- tetragonal K₂PbP₄O₁₂ (I4̄): r2SCAN K 3p orbital occupancy per atom 6.0, centre of gravity of the occupied K 3p states with respect to the top of the valence band -11.39 eV, Pb 6s orbital occupancy per atom 1.9, centre of gravity of the occupied Pb 6s states with respect to the top of the valence band -4.50 eV, Pb 6p orbital occupancy per atom 0.8, centre of gravity of the occupied Pb 6p states with respect to the top of the valence band -4.10 eV